DFT results

[HSE06 on r2SCAN geometries] a-InGaZnO₄ model prepared by cooling at 270 K/ps, Zn atom (bonded to 4 O; 3.28 Å from the defect) at an O vacancy (charge 0; the missing O was bonded to 2 In and 2 Zn; nearest metals In at 1.4 Å, Zn at 2.0 Å, Zn at 2.0 Å, Zn at 3.3 Å and Ga at 3.3 Å) (remark: such values missed their lab check; a learned potential made the glass; the structure isn't a minimum in HSE06; includes a lasting rearrangement of the glass): nuclear quadrupole coupling constant C_Q of ⁶⁷Zn = -15.3 MHz